DFT results

crystal, space group, functional, formation enthalpy [eV atom⁻¹]
orthorhombic Re2ThSiC, Cmcm, r²SCAN, -0.53
orthorhombic rhenium iridium boride Re2IrB6, Pmmn, r²SCAN, -0.31